Computed values

DFT-LDA predicts that a free-standing 2D crystal of Bi2InTe4 in No. 166 (2 layers) has a computed bandgap energy of 0.00 eV.
r2SCAN meta-GGA gives Pb3SSeTe in No. 12 a heat of formation of -0.61 eV atom⁻¹.